Simulation summary

| crystal | symmetry | case | theory | polycrystalline shear wave velocity [km s⁻¹] | θ_D from the mean sound velocity [K] |
|---|---|---|---|---|---|
| PdPtAs4 | #2 | 1/1 superlattice | PBEsol | 2.366 | 292.1 |
| ordered AlSb0.5As0.5 | #115 | 1/1 superlattice | PBE+D3(BJ) | 2.905 | 325.8 |
| Ba2Ag2BiAs | #187 | 1/1 superlattice | PBE | 1.843 | 191.7 |